DFT results

* (010)-oriented Hf₂Se₃ surface [P2₁/m], t_film = 11.0 Å: DFT (r2SCAN) ionization energy 4.3 eV